Simulation summary

Formula	Symmetry	Method	Remark	Formation energy per atom [eV atom⁻¹]
orthorhombic Cs₂Ag₂HfSe₄	C222	rSCAN	doubtful: it includes the strain energy of another functional's geometry	-1.15
Ag4Sn2Se3STe2	P1	optPBE-vdW	-	-0.18
triclinic RbSnInF₆	P1	GAM	doubtful: it includes the strain energy of another functional's geometry	-2.61
orthorhombic AgSn	Amm2	hybrid DFT (HSE06)	-	0.12